Computed values

## m-hafnium oxide, point defect Nb_Hf, charge -1, spin 1, about C1 symmetry, nucleus: Hf with 7 O at 2.05 to 2.26 Å, 3.39 Å from the atom with the most spin
DFT-HSE06 results
remark: hardly checked against measurements for such a metal; the isotropic part lacks core polarization
isotropic component of the ¹⁷⁷Hf hyperfine tensor: 3.50 MHz
¹⁷⁷Hf anisotropic hyperfine parameter b (A∥ = a + 2b): -0.09 MHz